Calculated properties

orthorhombic RhPd₃ (Pmmn, orthorhombic) by r²SCAN (remark: doubtful) => GH 63.75 GPa, E_VRH 172.6 GPa, polycrystalline Poisson's ratio ν (Hill average) 0.354, longitudinal wave speed cL in a polycrystal 4.883 km s⁻¹, transverse sound velocity vt of the polycrystalline aggregate 2.323 km s⁻¹, ΘD (elastic) 316.6 K